Simulation summary

1. hexagonal diamond (C): SCC-DFTB (tight binding) computed band gap 6.64 eV; vs experiment: C (diamond, Fd-3m): band gap 5.4 eV (298 K)
2. CsAuSe2 (P4/mbm), at 1 GPa: DFT (LDA) computed band gap 0.75 eV
3. RuAlO3 (Pm-3m, no. 221): DFT-r2SCAN computed band gap 0.00 eV
4. ZrYBa2O6 (C2/m, no. 12), at 15 GPa: DFT-PBEsol computed band gap 0.00 eV